{"formula": "the gas-phase ligand exchange CuI + TiCl4 → CuCl + TiCl3I", "xc": "PBE0-D3(BJ)//ωB97X-D3(BJ)", "remark": "not checked against measurements", "Δ_rH(298 K) [kJ/mol]": 53.3}
{"formula": "vapor-phase conversion of WH3Br2 and BH3 into WH4Br and BH2Br by exchange of ligands", "xc": "PBE0-D3(BJ)//ωB97X-D3(BJ)", "remark": "not checked against measurements; strong spin-orbit coupling is left out", "Δ_rH(298 K) [kJ/mol]": 66.8}
{"formula": "the gas-phase ligand exchange CuI + Al(C2H5)3 → Cu(C2H5) + Al(C2H5)2I", "xc": "PW6B95-D3(BJ)//ωB97X-D3(BJ)", "remark": "not checked against measurements", "Δ_rH(298 K) [kJ/mol]": 17.7}
{"formula": "gas-phase reaction Pt(CH3)Cl(CO)2 + HCl → PtCl2(CO)2 + CH4", "xc": "CCSD(T)//ωB97X-D3(BJ)", "remark": "the same calculation in ωB97M-V missed its lab check on transition metals' reaction enthalpies", "Δ_rH(298 K) [kJ/mol]": -59.4}
{"formula": "the gas-phase addition OsO4 + GeH4 → OsO2(GeH3O)(OH)", "xc": "PW6B95-D3(BJ)//ωB97X-D3(BJ)", "remark": "not checked against measurements", "Δ_rH(298 K) [kJ/mol]": -149.4}
{"formula": "the gas-phase ligand exchange Al(CH3)2Cl + SiCl(CH3)3 → Al(CH3)Cl2 + Si(CH3)4", "xc": "r2SCAN-D4//ωB97X-D3(BJ)", "remark": "not checked against measurements", "Δ_rH(298 K) [kJ/mol]": -43.8}
{"formula": "gas-phase reaction of RhCl(CO)2 with HF giving the oxidative-addition product RhHClF(CO)2", "xc": "ωB97M-V//ωB97X-D3(BJ)", "remark": "this method missed its lab check on transition metals' reaction enthalpies", "Δ_rH(298 K) [kJ/mol]": 25.4, "free enthalpy of reaction Δ_rG at 100 °C and 1 bar [kJ/mol]": 76.8, "free enthalpy of reaction Δ_rG at 200 °C and 1 bar [kJ/mol]": 90.6, "free enthalpy of reaction Δ_rG at 300 °C and 1 bar [kJ/mol]": 104.2, "free enthalpy of reaction Δ_rG at 400 °C and 1 bar [kJ/mol]": 117.8}
{"formula": "gas-phase silyl group transfer between AlF3 and Si2Cl6 producing Al(SiCl3)F2 and SiCl3F", "xc": "PW6B95-D3(BJ)//ωB97X-D3(BJ)", "remark": "not checked against measurements", "Δ_rH(298 K) [kJ/mol]": 27.3}
{"formula": "the gas-phase protolysis AlF3 + CH3CH2OH → Al(CH3CH2O)F2 + HF", "xc": "PBE0-D3(BJ)//ωB97X-D3(BJ)", "Δ_rH(298 K) [kJ/mol]": 38.4}
{"formula": "gas-phase reaction ZrF3I + HI → ZrF2I2 + HF", "xc": "CCSD(T)//ωB97X-D3(BJ)", "remark": "the same calculation in ωB97M-V missed its lab check on transition metals' reaction enthalpies", "Δ_rH(298 K) [kJ/mol]": 31.1}
{"formula": "gas-phase reaction BH(CH3)2 + H2 → BH2CH3 + CH4", "xc": "PBE0-D3(BJ)//ωB97X-D3(BJ)", "Δ_rH(298 K) [kJ/mol]": -0.7}
{"formula": "the gas-phase ligand exchange WH3(O)Cl + SiH4 → WH4(O) + SiH3Cl", "xc": "r2SCAN-D4//ωB97X-D3(BJ)", "remark": "not checked against measurements", "Δ_rH(298 K) [kJ/mol]": 114.8}
{"formula": "the gas-phase protolysis Ir(acac)(cod) + (CH3)2NNH2 → Ir(CH3N(CH3)NH)(cod) + Hacac", "case": "Hacac: acetylacetone (enol), acac: acetylacetonate, cod: 1,5-cyclooctadiene", "xc": "ωB97M-V//ωB97X-D3(BJ)", "remark": "this method missed its lab check on transition metals' reaction enthalpies", "Δ_rH(298 K) [kJ/mol]": 101.0, "free enthalpy of reaction Δ_rG at 100 °C and 1 bar [kJ/mol]": 96.3, "free enthalpy of reaction Δ_rG at 200 °C and 1 bar [kJ/mol]": 95.0, "free enthalpy of reaction Δ_rG at 300 °C and 1 bar [kJ/mol]": 93.7, "free enthalpy of reaction Δ_rG at 400 °C and 1 bar [kJ/mol]": 92.3}
{"formula": "gas-phase reaction PtCl2(CO)2 + CH3SH → Pt(CH3S)Cl(CO)2 + HCl", "xc": "PBE0-D3(BJ)//ωB97X-D3(BJ)", "remark": "the same calculation in ωB97M-V missed its lab check on transition metals' reaction enthalpies", "Δ_rH(298 K) [kJ/mol]": -6.4}
{"formula": "gas-phase reaction between Zn(CH3)2 and atomic Cl yielding Zn(CH2)(CH3) and HCl by abstraction", "xc": "PBE0-D3(BJ)//ωB97X-D3(BJ)", "Δ_rH(298 K) [kJ/mol]": -15.3}
{"formula": "gas-phase oxidative addition Ir(EtCp) + Cl2 → Ir(EtCp)Cl2", "xc": "r2SCAN-D4//ωB97X-D3(BJ)", "remark": "the same calculation in ωB97M-V missed its lab check on transition metals' reaction enthalpies; strong spin-orbit coupling is left out", "Δ_rH(298 K) [kJ/mol]": -605.3}